Simulation summary

| crystal | system | theory | remark | thermochemical threshold energy at 0 K [eV] |
|---|---|---|---|---|
| gas-phase dissociative electron attachment e⁻ + ZnCl(OMe) → Zn(OMe)⁻ + Cl | - | CCSD(T)//ωB97X-D3(BJ) | not checked against measurements | 2.84 |
| the gas-phase dissociative ionization e⁻ + Hf(NMe2)3(OiPr) → Hf(NMe2)2(OiPr)⁺ + NMe2 + 2 e⁻ | - | ωB97M-V//ωB97X-D3(BJ) | not checked against measurements | 9.48 |
| gas-phase ion-pair formation e⁻ + MeNHNH2 → NH2NHCH2⁺ + H⁻ + e⁻ | parent molecule: methylhydrazine | CCSD(T)//ωB97X-D3(BJ) | not checked against measurements | 9.15 |
| GeHI2⁻ + I dissociation channel of electron attachment to an isolated GeHI3 molecule | - | r²SCAN-D4//ωB97X-D3(BJ) | not checked against measurements | -0.67 |
| the gas-phase dissociative electron attachment e⁻ + SnHF → SnH + F⁻ | - | ωB97M-V//ωB97X-D3(BJ) | not checked against measurements | 1.58 |
| gas-phase dissociative ionization e⁻ + MgH(OMe) → Mg(OMe) + H⁺ + 2 e⁻ | - | PBE0-D3(BJ)//ωB97X-D3(BJ) | not checked against measurements | 16.42 |
| the gas-phase dissociative electron attachment e⁻ + CF3COF → CF2CFO⁻ + F | parent molecule: trifluoroacetyl fluoride | ωB97M-V//ωB97X-D3(BJ) | not checked against measurements | 2.89 |
| the gas-phase dissociative electron attachment e⁻ + PhNMe2 → C8H10N⁻ (SMILES [CH2]N(C)c1ccccc1) + H | parent molecule: N,N-dimethylaniline | r²SCAN-D4//ωB97X-D3(BJ) | not checked against measurements | 3.49 |
| gas-phase EI fragmentation pathway RuHF3 + e⁻ → RuHF2 + F⁺ + 2e⁻ | - | r²SCAN-D4//ωB97X-D3(BJ) | not checked against measurements; a ground state's spin is unsure | 20.82 |
| gas-phase electron-impact dissociative ionization Y(SH)2 + e⁻ → SH⁺ + Y(SH) + 2e⁻ | - | PBE0-D3(BJ)//ωB97X-D3(BJ) | not checked against measurements | 14.14 |
| gas-phase dissociative electron attachment e⁻ + In(EtCp)Me → In(EtCp) + CH3⁻ | - | PBE0-D3(BJ)//ωB97X-D3(BJ) | not checked against measurements | 0.34 |
| process e⁻ + Y(OH)2 → Y(OH) + OH⁻ (dissociative attachment, gas phase) | - | ωB97M-V//ωB97X-D3(BJ) | not checked against measurements | 3.14 |